Calculated properties

Task: estimate the r2SCAN+rVV10 result for tetragonal Hg₂SnSiAs₄ in No. 82.
Answer: phonon free energy at 50 K 28 meV/atom, phonon free energy at 100 K 21 meV/atom, phonon free energy at 200 K -5 meV/atom, phonon free energy at 298 K -41 meV/atom, phonon free energy at 600 K -195 meV/atom and phonon free energy at 1000 K -458 meV/atom

Q: What does r²SCAN give for MgZrF6 in Fm-3m (remark: has imaginary modes)?
A: The highest polar LO phonon frequency is 665 cm^-1.

Q: What does r2SCAN + spin-orbit coupling give for conduction electrons in tetragonal Cu₂InBS₄ in No. 82?
A: The S at carrier concentration 1e+18 cm⁻³ and T = 900 K is -474 uV/K, the S at carrier concentration 1e+19 cm⁻³ and T = 900 K is -283 uV/K and the S at carrier concentration 1e+20 cm⁻³ and T = 900 K is -139 uV/K.

Task: estimate the r2SCAN + spin-orbit coupling result for holes in cubic Ba₂ZrTiO₆ in No. 225.
Answer: S at carrier concentration 1e+18 cm⁻³ and T = 600 K 819 uV/K, S at carrier concentration 1e+19 cm⁻³ and T = 600 K 620 uV/K, S at carrier concentration 1e+20 cm⁻³ and T = 600 K 422 uV/K and S at carrier concentration 1e+21 cm⁻³ and T = 600 K 226 uV/K

Task: estimate the r2SCAN and r2SCAN+rVV10 result for cubic MgCd₃S₄ in No. 215 (remark: signs depend on the cell's orientation).
Answer: electro-optical coefficient r41 -2.40 pm/V

Task: estimate the r2SCAN+rVV10 result for rhombohedral hafnium disulfide (HfS₂) in No. 166 (at T = 600 K).
Answer: percentage ratio of third-order to harmonic forces under classical thermal sampling 24, % of heat-carrying phonon scattering from 4ph processes 13 and percentage contribution of tunneling to thermal conductivity 2

Task: estimate the HSE06 + spin-orbit coupling result for conduction electrons in monoclinic CuHgInTe₃ in No. 8.
Answer: S at carrier concentration 1e+18 cm⁻³ and T = 900 K -188 uV/K and S at carrier concentration 1e+19 cm⁻³ and T = 900 K -139 uV/K

Q: What does r²SCAN give for tetragonal ZnInAlS₄ in No. 82?
A: The elastic constant C16 is -2.0 GPa.

Task: estimate the HSE06 + spin-orbit coupling result for electrons in YInF6 in Fm-3m.
Answer: peak τ-scaled power factor σS²/τ at 300 K 3.3 ×10¹⁰ W/(m K² s), peak τ-scaled power factor σS²/τ at 600 K 9.1 ×10¹⁰ W/(m K² s) and peak τ-scaled power factor σS²/τ at 900 K 16 ×10¹⁰ W/(m K² s)

Q: What does r2SCAN+U+rVV10 give for orthorhombic trivanadium heptoxide (V₃O₇) in No. 59 (at T = 300 K)?
A: The frequency below which phonons contribute 50% of κL is 81 cm^-1 and the frequency below which phonons contribute 90% of κL is 330 cm^-1.

Task: estimate the r²SCAN result for orthorhombic Mg₃Ta₂O₈ in No. 64.
Answer: calculated lowest direct bandgap 5.38 eV and calculated band gap including spin-orbit coupling 5.38 eV

Task: estimate the r2SCAN + spin-orbit coupling result for electrons in Y2AlF9 in P-3m1.
Answer: peak τ-scaled power factor σS²/τ at 300 K 3.3 ×10¹⁰ W/(m K² s), peak τ-scaled power factor σS²/τ at 600 K 9.7 ×10¹⁰ W/(m K² s) and peak τ-scaled power factor σS²/τ at 900 K 17 ×10¹⁰ W/(m K² s)

Task: estimate the r2SCAN+rVV10 result for orthorhombic RbFe₂Se₃ in No. 63 (at T = 600 K).
Answer: percentage ratio of third-order to harmonic forces under classical thermal sampling 30, % of heat-carrying phonon scattering from 4ph processes 31 and percentage contribution of tunneling to thermal conductivity 21

Task: estimate the r²SCAN result for orthorhombic TbNi₄Si in No. 65.
Answer: Tc (μ* = 0.10, no 4f moments) 0.00 K and Tc (μ* = 0.16, no 4f moments) 0.00 K

Task: estimate the r2SCAN+rVV10 result for trigonal WMoSe₂S₂ in No. 164 (at T = 300 K).
Answer: percentage ratio of third-order to harmonic forces under classical thermal sampling 12, % of heat-carrying phonon scattering from 4ph processes 3 and percentage contribution of tunneling to thermal conductivity 0.00

Q: What does HSE06 + spin-orbit coupling give for conduction electrons in monoclinic bismuth orthoborate (BiBO₃) in No. 14?
A: The S at carrier concentration 1e+18 cm⁻³ and T = 600 K is -793 uV/K, the S at carrier concentration 1e+19 cm⁻³ and T = 600 K is -595 uV/K, the S at carrier concentration 1e+20 cm⁻³ and T = 600 K is -396 uV/K and the S at carrier concentration 1e+21 cm⁻³ and T = 600 K is -199 uV/K.